SrI2·6H2O (P321): theory against experiment

### Density
| source | value | notes |
|---|---|---|
| measured | 2.672 g/cm³ | 298 K |
| r2SCAN+rVV10 | 2.83 g/cm³ | calculated |

### Formation energy
| source | value | notes |
|---|---|---|
| measured | -2389 kJ/mol for SrI2(H2O)6, or -1.179 eV/atom | formation enthalpy, 298 K |
| measured | -571.2 kcal/mol for SrI2(H2O)6, or -1.18 eV/atom | formation enthalpy, single crystal, 298 K |
| measured | -2397 kJ/mol for SrI2(H2O)6, or -1.183 eV/atom | formation enthalpy, trigonal |
| r2SCAN+rVV10 | -1.225 eV/atom | calculated |